Calculated properties

r2SCAN+rVV10 gives amorphous Zr73Hf19Si8 oxide (remark: a learned potential made the glass) a gravimetric density of 6.002 g/cm3, an E of 135 GPa, an avg. CN of cations of 6.26, a bond length (mean) of 2.099 angstrom and a ΔE_form of -3.62 eV/atom.
DFT (r2SCAN) predicts that amorphous Fe-Si-B alloy (20 at.% Si and 11 at.% B, balance Fe) (remark: a learned potential made the glass) has a gravimetric density of 6.763 g/cm3, a mean coordination number ⟨r⟩ of 12.1, a bond length (mean) of 2.500 angstrom and a ΔE_form of -0.0568 eV/atom.
r2SCAN+rVV10 gives amorphous zirconium hafnium titanium lanthanum oxide (Zr₀.₃₉Hf₀.₃₅Ti₀.₁₇La₀.₀₉O₁.₉₅₅) (remark: a learned potential made the glass) a gravimetric density of 6.727 g/cm3, an E of 126 GPa, an avg. CN of cations of 6.41, a bond length (mean) of 2.137 angstrom and a ΔE_form of -3.65 eV/atom.
r2SCAN+rVV10 gives amorphous silicon aluminum yttrium oxide (Si₀.₆₁Al₀.₂₄Y₀.₁₅O₁.₈₀₅) (remark: a learned potential made the glass) a gravimetric density of 2.901 g/cm3, an E of 78.1 GPa, an avg. CN of cations of 4.43, a bond length (mean) of 1.818 angstrom and a ΔE_form of -3.13 eV/atom.
r2SCAN+rVV10 predicts that a-YAlZrHfON (27.9 at.% Y, 4.4 at.% Al, 4 at.% Zr, 3.6 at.% Hf, 52.9 at.% O and 7.2 at.% N) (remark: a learned potential made the glass) has a gravimetric density of 5.398 g/cm3, an E of 115 GPa, an avg. CN of cations of 5.86, a bond length (mean) of 2.226 angstrom and a ΔE_form of -3.46 eV/atom.
r2SCAN+rVV10 predicts that a-Si-Al-O (cation ratio Si:Al = 87:13) (remark: a learned potential made the glass) has a gravimetric density of 2.290 g/cm3, an E of 73.5 GPa, an avg. CN of cations of 4.02, a bond length (mean) of 1.635 angstrom and a ΔE_form of -2.98 eV/atom.
r2SCAN+rVV10 predicts that amorphous tin aluminum magnesium oxide (Sn₀.₆₅Al₀.₂₆Mg₀.₀₉O₁.₇₈) (remark: a learned potential made the glass) has a gravimetric density of 5.751 g/cm3, an E of 145 GPa, an avg. CN of cations of 5.56, a bond length (mean) of 2.013 angstrom and a ΔE_form of -2.17 eV/atom.
r2SCAN+rVV10 gives amorphous aluminum hafnium titanium oxide (Al₀.₃₉Hf₀.₃₃Ti₀.₂₈O₁.₈₀₅) (remark: a learned potential made the glass) a gravimetric density of 5.772 g/cm3, an E of 145 GPa, an avg. CN of cations of 5.51, a bond length (mean) of 1.967 angstrom and a ΔE_form of -3.41 eV/atom.
DFT (r2SCAN) predicts that amorphous Fe-Co-Zr alloy (26 at.% Co and 12 at.% Zr, balance Fe) (remark: a learned potential made the glass) has a gravimetric density of 7.783 g/cm3, a mean coordination number ⟨r⟩ of 12.7, a bond length (mean) of 2.649 angstrom and a ΔE_form of 0.0235 eV/atom.
r2SCAN+rVV10 gives a-B-Y-O (cation ratio B:Y = 69:31) (remark: a learned potential made the glass) a gravimetric density of 3.427 g/cm3, an E of 79.5 GPa, an avg. CN of cations of 4.39, a bond length (mean) of 1.869 angstrom and a ΔE_form of -3.01 eV/atom.
r2SCAN+rVV10 gives a-SiAlON (23.4 at.% Si, 17.7 at.% Al, 30 at.% O and 28.9 at.% N) (remark: a learned potential made the glass) a gravimetric density of 2.957 g/cm3, an E of 177 GPa, an avg. CN of cations of 4.10, a bond length (mean) of 1.763 angstrom and a ΔE_form of -2.06 eV/atom.
r2SCAN+rVV10 gives amorphous aluminum zirconium silicon oxide (Al₀.₅₂Zr₀.₃₁Si₀.₁₇O₁.₇₄) (remark: a learned potential made the glass) a gravimetric density of 3.767 g/cm3, an E of 128 GPa, an avg. CN of cations of 4.97, a bond length (mean) of 1.901 angstrom and a ΔE_form of -3.29 eV/atom.
r2SCAN+rVV10 predicts that a-AlSiBON (25 at.% Al, 10.8 at.% Si, 5.8 at.% B, 39.1 at.% O and 19.2 at.% N) (remark: a learned potential made the glass) has a gravimetric density of 2.925 g/cm3, an E of 159 GPa, an avg. CN of cations of 4.14, a bond length (mean) of 1.760 angstrom and a ΔE_form of -2.37 eV/atom.
r2SCAN+rVV10 gives a-SiON (38.6 at.% Si, 30.1 at.% O and 31.3 at.% N) (remark: a learned potential made the glass) a gravimetric density of 2.740 g/cm3, an E of 157 GPa, an avg. CN of cations of 3.99, a bond length (mean) of 1.694 angstrom and a ΔE_form of -1.85 eV/atom.
r2SCAN+rVV10 predicts that a-Se-As-Sb (25 at.% As and 14 at.% Sb, balance Se) (remark: a learned potential made the glass) has a gravimetric density of 4.666 g/cm3, an E of 15.7 GPa, a mean coordination number ⟨r⟩ of 2.44, a bond length (mean) of 2.499 angstrom and a ΔE_form of -0.0851 eV/atom.
r2SCAN+rVV10 predicts that amorphous indium zinc silicon oxide (In₀.₅₉Zn₀.₂₁Si₀.₂O₁.₄₉₅) (remark: a learned potential made the glass) has a gravimetric density of 5.786 g/cm3, an E of 95.2 GPa, an avg. CN of cations of 4.98, a bond length (mean) of 2.042 angstrom and a ΔE_form of -2.02 eV/atom.
r2SCAN+rVV10 gives a-S-Ge-In-Te (11 at.% Ge, 7 at.% In and 6 at.% Te, balance S) (remark: a learned potential made the glass) a gravimetric density of 2.963 g/cm3, an E of 16.1 GPa, a mean coordination number ⟨r⟩ of 2.46, a bond length (mean) of 2.282 angstrom and a ΔE_form of -0.136 eV/atom.
r2SCAN+rVV10 gives a-HfAlYON (21.7 at.% Hf, 11.6 at.% Al, 6.8 at.% Y, 37.7 at.% O and 22.2 at.% N) (remark: a learned potential made the glass) a gravimetric density of 7.392 g/cm3, an E of 145 GPa, an avg. CN of cations of 5.46, a bond length (mean) of 2.102 angstrom and a ΔE_form of -2.82 eV/atom.
r2SCAN+rVV10 gives amorphous In78Zn13Sn9 oxide (remark: a learned potential made the glass) a gravimetric density of 6.780 g/cm3, an E of 112 GPa, an avg. CN of cations of 5.52, a bond length (mean) of 2.139 angstrom and a ΔE_form of -1.75 eV/atom.
r2SCAN+rVV10 predicts that amorphous hafnium strontium oxide (Hf₀.₅₅Sr₀.₄₅O₁.₅₅) (remark: a learned potential made the glass) has a gravimetric density of 7.065 g/cm3, an E of 92.4 GPa, an avg. CN of cations of 6.20, a bond length (mean) of 2.312 angstrom and a ΔE_form of -3.55 eV/atom.
r2SCAN+rVV10 gives a-HfYON (25.5 at.% Hf, 13.1 at.% Y, 43 at.% O and 18.4 at.% N) (remark: a learned potential made the glass) a gravimetric density of 8.258 g/cm3, an E of 140 GPa, an avg. CN of cations of 5.99, a bond length (mean) of 2.193 angstrom and a ΔE_form of -3.13 eV/atom.
r2SCAN+rVV10 gives a-Te-Ge-S-Sb (16 at.% Ge, 8 at.% S and 5 at.% Sb, balance Te) (remark: a learned potential made the glass) a gravimetric density of 5.309 g/cm3, an E of 19.2 GPa, a mean coordination number ⟨r⟩ of 2.50, a bond length (mean) of 2.686 angstrom and a ΔE_form of 0.0319 eV/atom.
r2SCAN+rVV10 predicts that amorphous tin magnesium zinc indium oxide (Sn₀.₅₉Mg₀.₁₅Zn₀.₁₄In₀.₁₂O₁.₆₅) (remark: a learned potential made the glass) has a gravimetric density of 6.159 g/cm3, an E of 113 GPa, an avg. CN of cations of 5.48, a bond length (mean) of 2.066 angstrom and a ΔE_form of -1.88 eV/atom.
a learned potential gives a-Te-As-Ge (27 at.% As and 8 at.% Ge, balance Te) a specific mass of 5.373 g/cm3, a total atomic number density of 29.69 atoms/nm³ and an average coordination of 2.585.
r2SCAN+rVV10 gives amorphous tin aluminum zinc hafnium oxide (Sn₀.₆₄Al₀.₁₇Zn₀.₁₃Hf₀.₀₆O₁.₇₈₅) (remark: a learned potential made the glass) a gravimetric density of 6.317 g/cm3, an E of 134 GPa, an avg. CN of cations of 5.59, a bond length (mean) of 2.030 angstrom and a ΔE_form of -2.08 eV/atom.
a learned potential predicts that a-S-Ge-As-Se (31 at.% Ge, 27 at.% As and 4.6 at.% Se, balance S) has a specific mass of 3.713 g/cm3, a total atomic number density of 38.30 atoms/nm³ and an average coordination of 2.874.
r2SCAN+rVV10 gives a-Zn-Ga-O (cation ratio Zn:Ga = 80:20) (remark: a learned potential made the glass) a gravimetric density of 5.373 g/cm3, an E of 88.3 GPa, an avg. CN of cations of 4.10, a bond length (mean) of 1.953 angstrom and a ΔE_form of -1.64 eV/atom.
r2SCAN+rVV10 predicts that a-Sb-Se (49 at.% Se, balance Sb) (remark: a learned potential made the glass) has a gravimetric density of 5.466 g/cm3, an E of 22.6 GPa, a mean coordination number ⟨r⟩ of 2.67, a bond length (mean) of 2.707 angstrom and a ΔE_form of -0.123 eV/atom.
r2SCAN+rVV10 gives Hf<sub>0.5</sub>La<sub>0.39</sub>Zr<sub>0.11</sub>O<sub>1.475</sub>N<sub>0.22</sub> glass (remark: a learned potential made the glass) a gravimetric density of 7.772 g/cm3, an E of 117 GPa, an avg. CN of cations of 6.38, a bond length (mean) of 2.279 angstrom and a ΔE_form of -3.47 eV/atom.
r2SCAN+rVV10 gives a-SiMgYON (29.9 at.% Si, 10.1 at.% Mg, 2.1 at.% Y, 27.2 at.% O and 30.7 at.% N) (remark: a learned potential made the glass) a gravimetric density of 3.008 g/cm3, an E of 161 GPa, an avg. CN of cations of 4.29, a bond length (mean) of 1.848 angstrom and a ΔE_form of -1.98 eV/atom.
DFT (r2SCAN) predicts that amorphous Co-B-Ta alloy (24 at.% B and 6 at.% Ta, balance Co) (remark: a learned potential made the glass) has a gravimetric density of 9.228 g/cm3, a mean coordination number ⟨r⟩ of 12.1, a bond length (mean) of 2.409 angstrom and a ΔE_form of -0.0191 eV/atom.
r2SCAN+rVV10 predicts that amorphous Ti-doped TeO₂ (22 cation % Ti) (remark: a learned potential made the glass) has a gravimetric density of 5.287 g/cm3, an E of 50.4 GPa, an avg. CN of cations of 4.41, a bond length (mean) of 1.950 angstrom and a ΔE_form of -1.57 eV/atom.